DFT results

Calculations on Zr6NbS8 (Fm-3m) with r²SCAN (remark: the magnetic order is undecided) yield a max. atomic moment of 0.44 μB, a net magnetization of 0.01 T and an absolute spin polarisation at the Fermi level of 12 %.

With r2SCAN+U, we obtain for TiVO2 (Pbcm) a max. atomic moment of 2.14 μB, a net magnetization of 0.00 T and an energy of the lowest non-ferromagnetic order relative to the ferromagnetic state of -172 meV per magnetic atom.